breaking of the boron–oxygen bond of B(OH)2–OSi(OH)3, a molecular model of borosilicate glass, by solvent water with the aid of H3PO4, 3 further explicit waters, etchant at 1 mol/L, an alternative to the lowest path found, associative path by ωB97M-V/SMD//B3LYP-D4 (remark: this method missed its lab check) → maximum Gibbs energy rise from the reactants or any minimum to a later transition state at 25 °C 57.4 kJ mol⁻¹